Within r2SCAN, a carbon atom occupying a boron lattice site (C_B) (site 2 of 4) in WCrB8 (tungsten chromium boride) (C2/m) (4.17% C) is found to have a density of states within about 0.4 eV of the Fermi level of 0.126 states/eV per atom. Within PBE, the (110) surface plane of Heusler Co2ZnGe (6.0 Å film) (remark: doubtful: it includes the strain energy of another functional's geometry) is found to have a surface energy of 1.28 J/m2. Within PBE+D3, Cs2RbSn3I9 (cesium rubidium tin iodide) (P-3m1) is found to have an electron effective mass of 0.10 m_e. Ga2AlAsSb2 (P3m1) was studied in PET-OMAD-S (machine-learned potential), where its bulk modulus equals 53 GPa. Within LDA, the (10-11) surface of hexagonal-diamond Ge (P63/mmc) (7.8 Å film, hydrogen-capped) is found to have a calculated band gap of 0.89 eV. Within SCAN, BaCaLiMgZn2 (Pm) (remark: doubtful: it includes the strain energy of another functional's geometry) is found to have a formation energy of -0.12 eV/atom. The (11-20) surface plane of Pb2SeTe (R-3m) (9.0 Å film) was studied in PBE, where its mean distance to the nearest neighbour equals 2.936 Å, its distance between the film's outermost nuclei equals 7.152 Å and its shortest distance between two atoms equals 2.881 Å. A slab cut parallel to the (10-10) plane of Pt-Al compound Pt2Al3 (about 11 Å thick, with Si for the outermost Al) was studied in PBEsol, where its calculated band gap equals 0.00 eV. Neutral silver on the strontium site (Ag_Sr) in SrAg2Ge2 (strontium silver germanide) (I4/mmm) (25-atom cell, from the pure elements) was studied in PBEsol, where its formation energy equals 3.59 eV. Within r2SCAN, Au substituting for Pd in LaPd2As2 (I4/mmm) (1 in 10) is found to have a density of states within about 0.4 eV of the Fermi level of 0.318 states/eV per atom. Within LDA, the (100) surface of SrPd2P2 (I4/mmm) (8.4 Å film) is found to have a work function of 4.01 eV. The (010) surface plane of PtPdSi2 (platinum palladium silicide) (Pmc21) (6.1 Å film) was studied in LDA (remark: doubtful: it includes the strain energy of another functional's geometry), where its surface energy equals 2.44 J/m2. A neutral vacant aluminum site (Vac_Al) in AlBN2 (P-4m2) (64-atom cell) was studied in TPSS, where its net spin moment of the cell equals 1 μB and its largest spin moment on one atom equals 0.173 μB. The (001) surface plane of B1 NaCl (14.0 Å film) was studied in PBE0@PBE, where its electron affinity equals 0.97 eV. Experiment gives NaCl (rock salt, Fm-3m) an electron affinity of 0.5 eV (single crystal, from lowering of Na work function at Na colloids in NaCl, photoconductivity versus photoemission threshold). Within r2SCAN, a neutral N-on-C antisite in Hf4CN3 (Pm-3m) (32-atom cell, from the pure elements) is found to have a formation energy of -1.35 eV. InGaNAs (P3m1) was studied in PBE, where its volume equals 19.7 Å³/atom. The (100) surface plane of SnSi3 (tin silicide) (Pmn21) (4.0 Å film, hydrogen-capped) was studied in rVV10 (remark: doubtful: it includes the strain energy of another functional's geometry), where its surface energy relative to the bulk and H2 molecules equals 0.291 J/m². Within PBEsol, an ultrathin sheet of WSeTe is found to have an ionization potential of 4.85 eV. The (010) surface plane of beta-ZrSi (Cmcm) (14.9 Å film) was studied in PBE, where its density of states within about 0.2 eV of the Fermi level equals 0.689 states/eV per atom. The (110) surface of cubic Cs3AlF6 (Fm-3m) (13.0 Å film) was studied in PBE0@PBE, where its ionization potential equals 8.58 eV. Within PBE, a neutral vacant chromium site (Vac_Cr) in a sheet of GeCr2SiSe6 (30-atom cell, from the pure elements) is found to have a formation energy of 3.18 eV. Within PBEsol, the (11-20) surface plane of Ni-Fe compound NiFe (R-3m) (7.4 Å film) is found to have a density of states within about 0.2 eV of the Fermi level of 1.049 states/eV per atom, a spin polarisation near the Fermi level of -65.21 % and a largest spin moment on one atom of 2.886 μB. Within PBE, the (11-20) surface plane of PbCdSeTe (R3m) (8.5 Å film) is found to have an ionization potential of 4.76 eV. A neutral vacant iron site (Vac_Fe) (next to 8 Fe and 4 Ni) in Fe-Ni compound Fe3Ni2 (C2/m) (30-atom cell, Ni-rich) was studied in PBE, where its formation energy equals 1.68 eV. Within PBE, NbMo2CN2 (P3m1) is found to have a density of states within about 0.2 eV of the Fermi level of 0.332 states/eV per atom. Y3AlO6 (yttrium aluminum oxide) (Cm) was studied in PBE0@PBE, where its calculated smallest direct gap equals 6.373 eV. Within HSEsol, the (010) surface plane of CaV2O6 (calcium vanadium oxide) (C2/m) (7.3 Å film) is found to have a calculated smallest direct gap of 4.411 eV. Neutral sulfur on the indium site (S_In) (next to 1 In and 3 S) in In2SeS (P-6m2) (under +0.8% of biaxial strain in the (0001) plane, 32-atom cell) was studied in PBE+D3(BJ) (remark: doubtful), where its net spin moment of the cell equals 0.219 μB and its largest spin moment on one atom equals 0.045 μB. HfZrO4 (hafnium zirconium oxide) (Cmmm) was studied in r2SCAN, where its volume equals 12.6 Å³/atom. BiScSe2Te (R3m) was studied in optB88-vdW, where its volume equals 29.2 Å³/atom. Neutral lithium on the sodium site (Li_Na) in NaLiNb2O6 (sodium lithium niobium oxide) (R3) (40-atom cell, from the pure elements) was studied in PBE, where its formation energy equals -0.27 eV. The (0001) surface of h-MgO (P63/mmc) (8.5 Å film) was studied in PBE, where its calculated band gap equals 3.33 eV. Experiment gives bulk MgO (magnesia, Fm-3m) a band gap of 7.8 eV.